Crystal; Symmetry; Theory; Electron density of states mass [m_e]; Effective density of conduction states at 300 K [per cm³]; Distance to the next conduction band [eV]; Hole mass [m_e]; Hole density of states mass [m_e]; Effective density of valence states at 300 K [per cm³]
Cs2Rb2KCuSb2; R-3m; r2SCAN+rVV10; 0.24; 2.9e+18; 0.61; 3.5; 8.0; 5.6e+20